DFT results

r2SCAN+rVV10 gives KPdSb2 (R3m) a theoretical band gap E_g of 0.00 eV. HSE06 predicts that Y2Zr2O2N2I3F (C2/m, #12) has a theoretical band gap E_g of 2.20 eV. r2SCAN+U gives CoHf2O5 (Cc, #9) a theoretical band gap E_g of 3.74 eV. HSEsol gives Ag2CdSnTe2Se2 (Fmm2, #42) a theoretical band gap E_g of 0.38 eV. r2SCAN+rVV10 gives Y2ZrN2S2 (P21/m, #11) a theoretical band gap E_g of 1.27 eV. r2SCAN+rVV10 predicts that K3TiMn2Sb3Te (Cm, #8) has a theoretical band gap E_g of 0.68 eV. r2SCAN gives Li2Se (C2/m, #12) a theoretical band gap E_g of 3.38 eV. HSE06 gives MnAl4O8 (P21/c, #14) a theoretical band gap E_g of 3.04 eV.